First-principles data

Calculations on MgCa$_2$O$_3$ [P$\bar{3}$m1] with the study of doping limits (r2SCAN, against HSE06's band edges) yield an n-type pinning energy below the CBM of 0.53 eV and a lowest Fermi level attainable by p-type doping, referenced to the VBM of 0.22 eV.
Calculations on corundum-type diindium trisulfide with the study of doping limits (r2SCAN, against HSE06's band edges) yield an n-type pinning energy below the CBM of -1.08 eV, a lowest Fermi level attainable by p-type doping, referenced to the VBM of 0.73 eV and a doping limit (lesser of n-type and p-type) of -1.08 eV.
With the study of doping limits (r2SCAN+rVV10, against HSE06's band edges), we obtain for Cu2InAlS4 [I-4] an n-type pinning energy below the CBM of 0.508 eV and a lowest Fermi level attainable by p-type doping, referenced to the VBM of -0.11 eV.
With the study of doping limits (r2SCAN+rVV10, against HSE06's band edges), we obtain for zinc-blende gallium monoarsenide [F$\bar{4}$3m] an n-type pinning energy below the CBM of -0.22 eV and a lowest Fermi level attainable by p-type doping, referenced to the VBM of -0.94 eV.
With the study of doping limits (r2SCAN, against HSE06's band edges), we obtain for Nb$_8$SrO$_{14}$ [Pbam] an n-type pinning energy below the CBM of -0.64 eV and a lowest Fermi level attainable by p-type doping, referenced to the VBM of -0.05 eV.
With the study of doping limits (r2SCAN, against HSE06's band edges), we obtain for orthorhombic MgGeN2 [Pna21] an n-type pinning energy below the CBM of 0.73 eV and a lowest Fermi level attainable by p-type doping, referenced to the VBM of 1.15 eV.
Calculations on Ga$_2$Cu$_2$Te$_3$Se [C2] with the study of doping limits (r2SCAN, against HSE06's band edges) yield an n-type pinning energy below the CBM of 0.546 eV and a lowest Fermi level attainable by p-type doping, referenced to the VBM of -0.31 eV.
Calculations on Be$_2$CaN$_2$ [I4/mcm] with the study of doping limits (r2SCAN+rVV10, against HSE06's band edges) yield an n-type pinning energy below the CBM of -0.36 eV.
With the study of doping limits (r2SCAN+rVV10, against HSE06's band edges), we obtain for BiRbTe$_2$ [R$\bar{3}$m] an n-type pinning energy below the CBM of -0.09 eV, a lowest Fermi level attainable by p-type doping, referenced to the VBM of 0.36 eV and a larger of the n-type and p-type doping limits of 0.36 eV.
With the study of doping limits (r2SCAN, against HSE06's band edges), we obtain for triclinic magnesium pyrovanadate an n-type pinning energy below the CBM of 0.16 eV and a lowest Fermi level attainable by p-type doping, referenced to the VBM of 1.92 eV.
With the study of doping limits (r2SCAN+rVV10, against HSE06's band edges), we obtain for Zn2GeSiP4 [I-4] an n-type pinning energy below the CBM of 0.10 eV and a lowest Fermi level attainable by p-type doping, referenced to the VBM of -0.04 eV.
Calculations on Cs2SnF6 [P-3m1] with the study of doping limits (r2SCAN, against HSE06's band edges) yield an n-type pinning energy below the CBM of 0.72 eV, a lowest Fermi level attainable by p-type doping, referenced to the VBM of 0.64 eV and a doping limit (lesser of n-type and p-type) of 0.64 eV.
With the study of doping limits (r2SCAN+rVV10, against HSE06's band edges), we obtain for kochkarite (Bi$_4$PbTe$_7$) [P$\bar{3}$m1] an n-type pinning energy below the CBM of 0.166 eV and a lowest Fermi level attainable by p-type doping, referenced to the VBM of 0.19 eV.
With the study of doping limits (r2SCAN+rVV10, against HSE06's band edges), we obtain for CaGeSe$_2$ [Pm] an n-type pinning energy below the CBM of 0.76 eV, a lowest Fermi level attainable by p-type doping, referenced to the VBM of -0.39 eV and a larger of the n-type and p-type doping limits of 0.76 eV.
Calculations on β-lutetium disilicate with the study of doping limits (r2SCAN, against HSE06's band edges) yield an n-type pinning energy below the CBM of 0.75 eV and a lowest Fermi level attainable by p-type doping, referenced to the VBM of 1.46 eV.
Calculations on Mo$_3$MgS$_4$ [P$\bar{1}$] with the study of doping limits (r2SCAN+rVV10, against HSE06's band edges) yield an n-type pinning energy below the CBM of 1.16 eV, a lowest Fermi level attainable by p-type doping, referenced to the VBM of 0.03 eV and a doping limit (lesser of n-type and p-type) of 0.03 eV.